triclinic Na2Mg(SO3)2·2H2O in P-1 / r2SCAN+rVV10 / ΔEf: -1.66 eV per atom
orthorhombic Gd2Ni2O5 in Cmcm / r2SCAN+U / ΔEf: -2.35 eV per atom